DFT results

H in the Σ = 5 (310) symmetric tilt boundary of fcc Ir, tilt axis [001], interstitial solute, areal density 1.07 nm⁻² by DFT (r2SCAN) -> shortest H-Ir distance 1.73 Å, Bader charge of the H solute -0.06 e, expansion normal to the boundary, relative to the clean one 0.03 Å